Calculated properties

| Formula | Method | Remark | Adsorption energy from the free atom, once it has entered or rearranged the surface [eV] |
|---|---|---|---|
| isolated Pt adatom at the B-type step (triangular microfacet) on Au(111) | r2SCAN+rVV10 | this method missed its lab check on metal adatoms; probably depends on the cell's size; one such structure, met by chance | -5.366 |